1. additional molybdenum atom in the amorphous SiO<sub>2</sub> matrix, mean over cells' lowest sites: PBEsol on r2SCAN geometries (remark: not checked against measurements; a learned potential made the glass; this method may prefer other sites) transition level above valence band (+2/+1) 1.97 eV, transition level above valence band (+1/0) 3.09 eV
2. α-Al<sub>2</sub>O<sub>3</sub> [R-3c], Mo dopant on an Al site, in its lowest form at each charge: r²SCAN (remark: not checked against measurements) transition level above valence band (+1/0) 2.74 eV, pressure coefficient of the transition level's height above the valence band (+1/0) 6 meV/GPa, pressure coefficient of the transition level's depth below the conduction band (+1/0) 43 meV/GPa
3. 4H-SiC [P63mc], interstitial H next to interstitial O, in its lowest form at each charge: DD-r2SCAN (remark: not checked against measurements) transition level above valence band (+1/-1) 2.55 eV, pressure coefficient of the transition level's height above the valence band (+1/-1) 4 meV/GPa, pressure coefficient of the transition level's depth below the conduction band (+1/-1) -1 meV/GPa
4. MgO [Fm-3m], Hf on Mg's site: HSE06 (remark: spin-orbit coupling matters here, and is left out; less sure for a partly filled d or f shell; the host's gap may be too narrow) transition level above valence band (+2/+1) 5.53 eV, transition level below conduction band (+2/+1) 1.01 eV, transition level above valence band (+1/0) 6.35 eV, transition level below conduction band (+1/0) 0.19 eV
5. bromellite (BeO), O vacancy, in its lowest form at each charge: r²SCAN (remark: not checked against measurements) transition level above valence band (+1/0) 3.33 eV, pressure coefficient of the transition level's height above the valence band (+1/0) -22 meV/GPa, pressure coefficient of the transition level's depth below the conduction band (+1/0) 71 meV/GPa
6. cubic TeZn, In dopant on a Zn site: HSE06 (remark: spin-orbit coupling matters here, and is left out; this method missed its lab check) transition level above valence band (+1/-1) 1.96 eV, transition level below conduction band (+1/-1) 0.37 eV
7. single Mg atom adsorbed on a suspended 2H-WSe<sub>2</sub> monolayer: dielectric-dependent range-separated hybrid r2SCAN (remark: such values missed their lab check) transition level above valence band (+1/0) 1.17 eV, transition level below conduction band (+1/0) 1.41 eV, transition level relative to the vacuum level (+1/0) -4.60 eV
8. monoclinic HfO2 [P21/c], interstitial Al: r2SCAN with HSE06 band edges (remark: a lower state may be missing; an unsure finite-size correction; the host's gap may be too narrow; the carriers probably lie mostly on the host's atoms) transition level above valence band (+3/+1) 4.37 eV, transition level below conduction band (+3/+1) 1.31 eV
9. GaInO<sub>4</sub>Zn [P2/m], oxygen divacancy, with its cations ordered, on the O site with 1 Ga + 3 In neighbours at a mean 2.15 Å and the O site with 1 Ga + 3 In neighbours at a mean 2.15 Å, net spin 1 μB at charge +3 and 0 μB at charge +2: HISS (remark: one charge is never the lowest (negative U); an unsure charge correction; this method missed its lab check) transition level above valence band (+3/+2) 2.07 eV, transition level below conduction band (+3/+2) 1.98 eV
10. free-standing 2H-WS<sub>2</sub> monolayer containing N_S next to V_S in the opposite S sublayer: r2SCAN+rVV10 with spin–orbit coupling (remark: such values missed their lab check) transition level above valence band (+1/0) 0.40 eV, transition level below conduction band (+1/0) 1.31 eV, transition level relative to the vacuum level (+1/0) -5.32 eV, transition level above valence band (0/-1) 1.25 eV, transition level below conduction band (0/-1) 0.46 eV, transition level relative to the vacuum level (0/-1) -4.47 eV
11. HfZrO4 [Pc], Al on Hf's site next to N on O's site, an ordered alloy, in its lowest form at each charge: r²SCAN (remark: the pair may not be bound; its two charges lie on unlike sites or axes; not checked against measurements) transition level above valence band (+1/-2) 1.62 eV, pressure coefficient of the transition level's height above the valence band (+1/-2) -3 meV/GPa, pressure coefficient of the transition level's depth below the conduction band (+1/-2) 16 meV/GPa
12. FeSi-type RuSi [P2<sub>1</sub>3], H dopant on a Si site: DD-RSH-CAM (remark: an unsure finite-size correction; spin-orbit coupling matters here, and is left out; a charge may not be stable; a less sure level; this method missed its lab check) transition level above valence band (-2/-3) 0.18 eV, transition level below conduction band (-2/-3) 0.28 eV
13. O interstitial in amorphous In-Ga-Zn-O (In:Ga:Zn = 1:1:2), at a site where it rests at charge 0 as a peroxide ion, with O bonded to Ga at 2.13 Å, Zn at 2.16 Å, In at 2.22 Å, and O bonded to Ga at 1.91 Å, Zn at 2.10 Å, Zn at 2.11 Å: r²SCAN (remark: a learned potential made the glass; not checked against measurements, and a related check on crystals missed; one site in one model; includes a lasting rearrangement of the glass) transition level above valence band (0/-2) 0.66 eV
14. rutile SnO2 [P42/mnm], Cu on Sn's site, in its lowest form at each charge: DD-r2SCAN (remark: the spin is unsure; not checked against measurements) transition level above valence band (0/-1) 1.40 eV, pressure coefficient of the transition level's height above the valence band (0/-1) -3 meV/GPa, pressure coefficient of the transition level's depth below the conduction band (0/-1) 57 meV/GPa
15. zincblende Si<sub>0.5</sub>Ge<sub>0.5</sub>, Ir dopant on a Si site, an ordered alloy, in its lowest form at each charge: r²SCAN (remark: the same atoms are lower as another defect; the spin is unsure; not checked against measurements) transition level above valence band (0/-1) 0.73 eV, pressure coefficient of the transition level's height above the valence band (0/-1) -3 meV/GPa, pressure coefficient of the transition level's depth below the conduction band (0/-1) -15 meV/GPa
16. wurtzite GaN, interstitial Pt atom, in its lowest form at each charge: r²SCAN (remark: not checked against measurements) transition level above valence band (+1/0) 0.74 eV, pressure coefficient of the transition level's height above the valence band (+1/0) -3 meV/GPa, pressure coefficient of the transition level's depth below the conduction band (+1/0) 38 meV/GPa
17. aluminum atom replacing tin in a free-standing 1T-SnSe<sub>2</sub> monolayer: rev-vdW-DF2 (remark: such values missed their lab check) transition level above valence band (+2/+1) -0.37 eV, transition level below conduction band (+2/+1) 1.08 eV, transition level relative to the vacuum level (+2/+1) -6.54 eV, transition level above valence band (+1/-1) 0.30 eV, transition level below conduction band (+1/-1) 0.41 eV, transition level relative to the vacuum level (+1/-1) -5.87 eV
18. N_O defect in a-In-Ga-Zn-O with a cation ratio of In:Ga:Zn = 2:2:1, at an O site originally bonded to In at 2.12 Å, Zn at 2.13 Å, In at 2.19 Å, In at 2.25 Å: HSE06 (remark: a learned potential made the glass; not checked against measurements, and a related check on crystals missed; one site in one model) transition level above valence band (+1/-1) 1.59 eV
19. extra Na atom in organosilicate glass (SiCOH) with one methyl group to each Si, mean over cells' lowest sites: r2SCAN+rVV10 on r2SCAN geometries (remark: not checked against measurements; the glass is a bond-switching model) transition level above valence band (+1/0) 5.03 eV
20. amorphous indium zinc oxide (1:2 In:Zn) with one O replaced by N, at an O site originally bonded to Zn at 2.00 Å, In at 2.08 Å, Zn at 2.09 Å, In at 2.09 Å: r²SCAN (remark: a learned potential made the glass; not checked against measurements, and a related check on crystals missed; one site in one model; may include the glass's own relaxation) transition level above valence band (+1/-1) 0.81 eV
21. quartz (O<sub>2</sub>Si) [P3<sub>2</sub>21], Nb dopant on a Si site, net spin 1 μB at charge 0 and 2 μB at charge -1: HISS (remark: this method missed its lab check) transition level above valence band (0/-1) 7.33 eV, transition level below conduction band (0/-1) 1.64 eV
22. h-BN, interstitial Fe atom: r2SCAN+rVV10 with HSE06 band edges (remark: a lower state may be missing; less sure for a partly filled d or f shell; an unsure finite-size correction; the host's gap may be too narrow) transition level above valence band (+2/+1) 0.76 eV, transition level below conduction band (+2/+1) 4.76 eV
23. O<sub>2</sub>Zr [P4<sub>2</sub>/nmc], Ce dopant on a Zr site: r2SCAN with HSE06 band edges (remark: less sure for a partly filled d or f shell; the carriers may be the host's own; a charge may not be stable; the host's gap may be too narrow; not checked against measurements) transition level above valence band (+2/0) 1.15 eV, transition level below conduction band (+2/0) 4.56 eV
24. arsenic atom replacing sulfur in a free-standing 1T-SnS<sub>2</sub> monolayer: r2SCAN+rVV10 with spin–orbit coupling (remark: the same atoms are lower as another defect; such values missed their lab check) transition level above valence band (+2/+1) -0.28 eV, transition level below conduction band (+2/+1) 2.24 eV, transition level relative to the vacuum level (+2/+1) -7.39 eV